{"formula": "IGZO", "sg": "P2/m, No. 10", "case": "sulfur on the oxygen site, Ga and Zn ordered in rows, charge +3, spin 1/2, on the O site with 3 In and 1 Zn at a mean 2.12 Å, about C1 symmetry, nucleus: O with 2 Zn at 1.85 to 1.97 Å and 1 Ga at 1.86 Å, 3.37 Å from the atom with the most spin", "xc": "PBEsol on HSE06 geometries", "remark": "this charge is never the stable one", "¹⁷O Fermi contact term [MHz]": -9.86, "¹⁷O axial hyperfine parameter b with A∥ = a + 2b [MHz]": -7.57, "eQV_zz/h at the ¹⁷O nucleus [MHz]": 4.19, "∫(ρ↑ − ρ↓) dV over the atom's Voronoi cell [electrons]": 0.047}
{"formula": "α-quartz SiO2", "sg": "P3221", "case": "Cr on Si's site, charge -2, spin 2, about C2 symmetry, nucleus: O with 2 Si at 1.59 to 1.64 Å, 4.34 Å from the atom with the most spin, mean of 2 alike", "xc": "r2SCAN on HSE06 geometries", "remark": "in a test radical the isotropic part was over 25% off the all-electron value", "¹⁷O Fermi contact term [MHz]": -0.92, "¹⁷O axial hyperfine parameter b with A∥ = a + 2b [MHz]": -0.17}